DFT results

We ran PBEsol on HSE06 geometries on the point defect Sb(N) in aluminum nitride (AlN) (charge +3, spin 3/2, about C3v symmetry, nucleus: Al with 4 N at 1.84 to 1.96 Å and 1 Al at 2.55 Å, 4.62 Å from the atom with the most spin, mean of 3 alike) (remark: the ground state is unsure; the isotropic part lacks core polarization) and found that its isotropic ²⁷Al hyperfine coupling a is 4.36 MHz and its axial ²⁷Al hyperfine coupling b (A∥ = a + 2b) is 1.03 MHz.